Simulation summary

Task: estimate the HSE06 result for the Al_Si–P_Si center in zircon-type hafnium orthosilicate (charge +1, spin 1/2, about Cs symmetry, nucleus: P with 4 O at 1.54 Å, part of the defect, 5.23 Å from the atom with the most spin) (remark: the isotropic part lacks core polarization).
Answer: ³¹P A-tensor principal component of least magnitude -0.24 MHz, median-magnitude eigenvalue of A(³¹P) -0.27 MHz and largest-magnitude principal value of the ³¹P hyperfine tensor 0.38 MHz